DFT results

LDA predicts that PtAlSn (F-43m) (remark: doubtful) has a density of states N(E) averaged over approximately EF ± 0.4 eV of 0.375 states/eV per atom.

r2SCAN gives Ga4AlP2Bi3 (Cm, no. 8) a density of states N(E) averaged over approximately EF ± 0.4 eV of 0.041 states/eV per atom and a highest Gamma-point phonon wavenumber of the calculated cell of 396.5 cm^-1.

r2SCAN+rVV10 predicts that ScPdSi (P-6m2) has a density of states N(E) averaged over approximately EF ± 0.4 eV of 0.381 states/eV per atom, a free-carrier plasma energy averaged over all directions of 3.939 eV, an ab-plane unscreened plasma frequency of 3.452 eV, a ħω_p,c of 4.764 eV, an orientation-averaged ρλ product of 18.21 10⁻¹⁶ Ω m² and a (ρλ)_ab of 24.11 10⁻¹⁶ Ω m².

r2SCAN gives Ti3Hf (P63/mmc) a density of states N(E) averaged over approximately EF ± 0.4 eV of 1.100 states/eV per atom and a highest Gamma-point phonon wavenumber of the calculated cell of 243.7 cm^-1.

HISS predicts that AlRhNiZn (Imm2) has a density of states N(E) averaged over approximately EF ± 0.4 eV of 0.287 states/eV per atom.

PBEsol gives In4B2As3Sb3 (P3m1) a density of states N(E) averaged over approximately EF ± 0.4 eV of 0.207 states/eV per atom, a polycrystalline shear modulus in the Voigt-Reuss-Hill approximation of 14.14 GPa, a Young's modulus (Voigt–Reuss–Hill average) of 38.99 GPa, a C11 of 61.10 GPa, a C12 of 47.84 GPa and a C13 of 39.36 GPa.

LDA gives Sc3CoCu2 (P2/m, no. 10) a density of states N(E) averaged over approximately EF ± 0.4 eV of 0.720 states/eV per atom and a highest spin moment of any atom of 0.000 Bohr magnetons.

r2SCAN-L predicts that FeCoSi4 (I422, no. 97) has a density of states N(E) averaged over approximately EF ± 0.4 eV of 0.550 states/eV per atom.

r2SCAN+D3(BJ) gives Rb2TaF4 (I4/mmm, no. 139) (lattice fixed to that of Rb2VF4) a density of states N(E) averaged over approximately EF ± 0.4 eV of 0.635 states/eV per atom.

SOGGA predicts that Pt2PdSn (P4/mmm, no. 123) has a density of states N(E) averaged over approximately EF ± 0.4 eV of 0.333 states/eV per atom.

HSE12s predicts that Ag8CuNi (Cmmm, no. 65) has a density of states N(E) averaged over approximately EF ± 0.4 eV of 0.248 states/eV per atom.

LDA gives HfPt4Se9Te (P3m1) (+0.8% biaxial strain in the (0001) plane) a density of states N(E) averaged over approximately EF ± 0.4 eV of 0.294 states/eV per atom.